DFT results

r2SCAN+rVV10 gives a surface Si atom (bonded to 3 Si, and to Ti of the adsorbate; 0.2 Å above the adsorbate-free surface's top heavy atom) beside the adsorbed product of the step Si-H* + Ti(NMe2)4 → Si-Ti(NMe2)3* + HNMe2 on H-terminated Si(100)-(2×1) (one H per dimer atom) (areal coverage of 0.85 per square nanometer) (remark: the product may have lower forms) a shortest Si–Si bond length of 2.38 Å, an upper end of the Si–Si bond-length range of 2.43 Å and a substrate–adsorbate bond distance d(Si–Ti) of 2.69 Å.